CaMgAu5 [I-4m2, tetragonal] by DFT (r2SCAN) -> formation energy from the elements -0.57 eV per atom
Au2HgSiSTe2Se [Cm, monoclinic] by PBEsol+D3 (remark: doubtful: it includes the strain energy of another functional's geometry) -> formation energy from the elements -0.09 eV per atom
MgLa3Al2 [P4/mmm, tetragonal] by PET-MAD-S 1.6 (machine-learned potential) -> formation energy from the elements -0.29 eV per atom
Hf3ZrIn3 [P63/m, hexagonal] by DFT (PBEsol) -> formation energy from the elements -0.19 eV per atom
ordered BaZn0.75Cd0.25OS [Cm, monoclinic] by BLYP (remark: doubtful: it includes the strain energy of another functional's geometry) -> formation energy from the elements -1.93 eV per atom
Ag6AsPO8 [R3, rhombohedral] by PBEsol+D3 (remark: doubtful: it includes the strain energy of another functional's geometry) -> formation energy from the elements -0.81 eV per atom
Hf2ZrPd4As4 [I-42m, tetragonal] by DFT (PBEsol) -> formation energy from the elements -0.69 eV per atom
ordered K0.25Na1.75O [Imm2, orthorhombic] by hybrid DFT (HSE06) -> formation energy from the elements -1.13 eV per atom
NbMoHf2O8 [C222, orthorhombic] by LAK (remark: doubtful: it includes the strain energy of another functional's geometry) -> formation energy from the elements -3.19 eV per atom
Ba2SrZr2PbO9 [P-3m1, trigonal] by DFT (LDA) (remark: doubtful: it includes the strain energy of another functional's geometry) -> formation energy from the elements -3.12 eV per atom
K2CdGeSe2S2 [C2] by DFT (r2SCAN) -> formation energy from the elements -0.99 eV per atom
Sc2Pd [Fd-3m, cubic] by hybrid DFT (HSE06) (remark: doubtful: it includes the strain energy of another functional's geometry) -> formation energy from the elements -0.79 eV per atom
SnO2 [Pnma] by r2SCAN+D3(BJ) -> formation energy from the elements -1.79 eV per atom; vs measured: SnO2 (rutile, P42/mnm): formation enthalpy = -138.8 kcal/mol, or -2.006 eV/atom
Ba2MgF6 [I4/mmm, tetragonal] by SevenNet-0 (machine-learned potential) -> formation energy from the elements -3.73 eV per atom
Sc3RuCoAlGa3 [P-6, hexagonal] by optPBE-vdW -> formation energy from the elements -0.57 eV per atom
NiSn3 [P63/m, hexagonal] by PET-OMat-S (machine-learned potential) -> formation energy from the elements -0.03 eV per atom
Y5RhAu4 [P4/mmm, tetragonal] by SOGGA (remark: doubtful: it includes the strain energy of another functional's geometry) -> formation energy from the elements -0.80 eV per atom
Hf2SnS6 [P-31m, trigonal] by r2SCAN+D3(BJ) -> formation energy from the elements -1.40 eV per atom
ScGeSe3 [Cmc21, orthorhombic], sheet, 1-layer by vdW-DF-C09 -> formation energy from the elements -0.94 eV per atom
Au3CuIn [P21/c, monoclinic] by DFT (r2SCAN) -> formation energy from the elements -0.11 eV per atom
Au8Al3 [R-3c, rhombohedral] by DFT (r2SCAN) -> formation energy from the elements -0.28 eV per atom
W8Mo [I4/mmm] by SCAN+rVV10 (remark: doubtful: it includes the strain energy of another functional's geometry) -> formation energy from the elements 0.00 eV per atom
AlBiSe [P21/m, monoclinic] by DFT (r2SCAN) (remark: doubtful: it includes the strain energy of another functional's geometry) -> formation energy from the elements -0.52 eV per atom
LaInZnTe2Se [Pm, monoclinic] by DFT (r2SCAN) -> formation energy from the elements -1.05 eV per atom
CsRbNbVN4 [F-43m, cubic] by DFT (PBEsol) -> formation energy from the elements -0.86 eV per atom
ZrNiCuAl [P-6m2, hexagonal] by MACE-MPA-0 (machine-learned potential) -> formation energy from the elements -0.50 eV per atom
Sr2GaSbP [P21/m, monoclinic] by MACE-MPA-0 (machine-learned potential) -> formation energy from the elements -0.84 eV per atom
ordered W0.5Mo0.5S1.5Se0.5 [Pmc21, orthorhombic] by DFT (LDA) (remark: doubtful: it includes the strain energy of another functional's geometry) -> formation energy from the elements -0.96 eV per atom
CuP2 [P21/c] by DFT (r2SCAN) -> formation energy from the elements -0.17 eV per atom; vs measured: formation enthalpy = -121 kJ/mol (298 K)
Ag2GaAl4 [R-3m, rhombohedral] by DFT (PBEsol) -> formation energy from the elements -0.05 eV per atom
Au4Ag2Cd2Sn [C2/m, monoclinic] by hybrid DFT (HSE06) -> formation energy from the elements -0.09 eV per atom
Hf2TiSe4Te2 [C2/m], sheet, 1 layer by rev-vdW-DF2 (remark: doubtful: it includes the strain energy of another functional's geometry) -> formation energy from the elements -1.01 eV per atom